{"formula": "OH-terminated α-cristobalite SiO₂(101) with 4.9 OH nm⁻² as single silanols", "case": "reaction O-Si(SiCl3)Cl2* + H2 → O-SiH(SiCl3)Cl* + HCl (co-reactant's ligand exchange; following O-H* + Si2Cl6 → O-Si(SiCl3)Cl2* + HCl; the grafted Si is bonded to one O of the surface; SiCl3 = trichlorosilyl), 1.63 nm² supercell", "xc": "r²SCAN+rVV10", "remark": "charges from the smooth valence density", "transition-state Bader charge of the reacting silicon atom [e]": 2.04, "transition-state Bader charge of the reacting chlorine atom [e]": -0.65}
{"formula": "β-Si3N4(0001) with 6.0 F and 6.0 NH per nm²", "case": "etch step (*N)SiF3 + H(g) → *N• + SiHF3(g) (H• breaking the last Si-N back bond, from the Si side; once the site has reacted with 2 HF), 1.50 nm² cell", "xc": "r²SCAN+rVV10", "remark": "charges from the smooth valence density", "transition-state Bader charge q of the reacting silicon atom [e]": 3.16, "transition-state Bader charge q of the reacting nitrogen atom [e]": -1.86, "transition-state Bader charge q of the reacting hydrogen atom [e]": -0.45}